First-principles data

With LDA + Kubo-Greenwood on PBEsol geometries, we obtain for F randomly substituted for Co in cobalt silicide CoSi2 [Fm-3m] (5.8 defects per 100 lattice sites, i.e. 17% of the Co sublattice, static lattice, directionally averaged) (remark: many defects may have changed form on relaxing; not fully relaxed) a ρ0 of 175 uOhm cm and a ratio of residual resistivity ρ0 to defect content of 30 μΩ cm per % of sites.